First-principles data

formula & symmetry & system & method & result \\
\hline
Pd$_2$O$_3$ & Cmmm, no. 65 & neutral point defect C$_\text{i}$, calculated in a cell of 30 atoms & r²SCAN+rVV10 & D(E) averaged from about 0.4 eV below to about 0.4 eV above E$_F$ 0.397 states/eV per atom \\
HfTe$_3$ & P2$_1$/m, no. 11 & point defect Ta$_\text{Hf}$, 1 out of 8 & r²SCAN+rVV10 & D(E) averaged from about 0.4 eV below to about 0.4 eV above E$_F$ 0.258 states/eV per atom \\
Fe3Co3Ni4 & P3m1 & - & PBEsol & D(E) averaged from about 0.4 eV below to about 0.4 eV above E$_F$ 1.133 states/eV per atom; spin polarization near the Fermi level -37.87 %; maximum spin magnetic moment on a single atom 2.362 Bohr magnetons \\
Zr$_4$TiZn & Cmmm, no. 65 & - & r2SCAN & D(E) averaged from about 0.4 eV below to about 0.4 eV above E$_F$ 1.232 states/eV per atom \\
Pt$_2$Si & P31m, no. 157 & - & MS-PBEl & D(E) averaged from about 0.4 eV below to about 0.4 eV above E$_F$ 0.211 states/eV per atom \\
HfTiAuCu & P4mm, no. 99 & - & r2SCAN & D(E) averaged from about 0.4 eV below to about 0.4 eV above E$_F$ 0.518 states/eV per atom \\
Hf$_2$CoAl$_8$ & Cmmm, no. 65 & point defect In$_\text{Al}$ (site 1 of 3), 1 out of 24 & r2SCAN & D(E) averaged from about 0.4 eV below to about 0.4 eV above E$_F$ 0.343 states/eV per atom \\
NiAs-type ScTe & - & - & r2SCAN & D(E) averaged from about 0.4 eV below to about 0.4 eV above E$_F$ 0.755 states/eV per atom \\